Calculated properties

α-PbO (P4/nmm), (103) surface, ending in Pb over O, from the bulk band edges; HSE06; E_vac − E_VBM: 4.91 eV